Crystal & Symmetry & Case & Theory & Remark & Result \\
\hline
CuIn₄AlSe₈ (copper indium aluminum selenide) & P4̄2m & - & PET-OMAD-S (machine-learned potential) & - & wavenumber of the lowest-lying optical phonon at the Brillouin zone centre (negative if imaginary) 42.94 cm⁻¹; mean phonon thermal conductivity κph at a temperature of 300 K 2.706 W/m·K; lattice thermal conductivity perpendicular to the c axis at 300 K 2.820 W/m·K; lattice thermal conductivity parallel to c (300 K) 2.478 W/m·K; average lattice thermal conductivity of the isotopically pure crystal at 300 K 2.729 W/m·K \\
YAlOSe₂ & P4/nmm & - & r2SCAN & - & wavenumber of the lowest-lying optical phonon at the Brillouin zone centre (negative if imaginary) -144.5 cm⁻¹ \\
SnO (tin oxide) & Pmn2₁ & ε_biax = -2% in the (001) plane & LDA & doubtful: it relaxed to a cell whose proportions differ from the given one's by over 8% & wavenumber of the lowest-lying optical phonon at the Brillouin zone centre (negative if imaginary) 100.3 cm⁻¹ \\
IO₂F & Cc & ε_biax = +2% in the (010) plane & rVV10 & - & wavenumber of the lowest-lying optical phonon at the Brillouin zone centre (negative if imaginary) 80.76 cm⁻¹ \\
Ti2SiC & P4/mmm & -1% uniaxial strain along [100] & SevenNet-l3i5 (machine-learned potential) & - & wavenumber of the lowest-lying optical phonon at the Brillouin zone centre (negative if imaginary) -201.2 cm⁻¹ \\
BaCaAg₂P₂ (barium calcium silver phosphide) & P3̄m1 & - & PET-OMAD-S (machine-learned potential) & - & wavenumber of the lowest-lying optical phonon at the Brillouin zone centre (negative if imaginary) 64.05 cm⁻¹ \\
TaRhCu4 & F-43m & - & PET-OMat-S (machine-learned potential) & - & wavenumber of the lowest-lying optical phonon at the Brillouin zone centre (negative if imaginary) 99.78 cm⁻¹ \\
Ti₂W₃C₅ (titanium tungsten carbide) & Amm2 & - & PBEsol & - & wavenumber of the lowest-lying optical phonon at the Brillouin zone centre (negative if imaginary) 120.5 cm⁻¹ \\
In₄N₃P & Pm & - & r2SCAN & - & wavenumber of the lowest-lying optical phonon at the Brillouin zone centre (negative if imaginary) 63.06 cm⁻¹ \\
Sr3SSe2 & P-3m1 & - & r2SCAN+D3(BJ) & - & wavenumber of the lowest-lying optical phonon at the Brillouin zone centre (negative if imaginary) 82.38 cm⁻¹; average high-frequency dielectric constant 4.593; polarization-averaged long-wavelength refractive index 2.143; ne − no -0.003 \\
K₄HClBr₂ & P2/m & (001)-plane biaxial strain: +2.25%, cell clamped out of plane & r2SCAN & - & wavenumber of the lowest-lying optical phonon at the Brillouin zone centre (negative if imaginary) 45.72 cm⁻¹; average high-frequency dielectric constant 2.391; polarization-averaged long-wavelength refractive index 1.546 \\
SrScAu2Ga2 & P-3m1 & - & r2SCAN & - & wavenumber of the lowest-lying optical phonon at the Brillouin zone centre (negative if imaginary) 63.54 cm⁻¹ \\
Si₃Ge₇ & R3m & ε_biax = -2% in the (0001) plane & Tersoff (force field) & - & wavenumber of the lowest-lying optical phonon at the Brillouin zone centre (negative if imaginary) 66.75 cm⁻¹ \\
TaPd2 & Immm & +3.6% biaxial strain in the (001) plane, other dimensions held & PET-OMat-S (machine-learned potential) & - & wavenumber of the lowest-lying optical phonon at the Brillouin zone centre (negative if imaginary) 93.52 cm⁻¹ \\
Cu₂As (copper arsenide) & Fm3̄m & - & PBEsol & - & wavenumber of the lowest-lying optical phonon at the Brillouin zone centre (negative if imaginary) 136.9 cm⁻¹; EPC constant λ 0.465; average distance an electron travels between collisions at 300 K 8.026 nm \\
Mg2CdZnS4 & P3m1 & - & r2SCAN & - & wavenumber of the lowest-lying optical phonon at the Brillouin zone centre (negative if imaginary) 40.82 cm⁻¹; mean phonon thermal conductivity κph at a temperature of 300 K 9.628 W/m·K; lattice thermal conductivity perpendicular to the c axis at 300 K 11.65 W/m·K; lattice thermal conductivity parallel to c (300 K) 5.587 W/m·K; average lattice thermal conductivity of the isotopically pure crystal at 300 K 9.982 W/m·K \\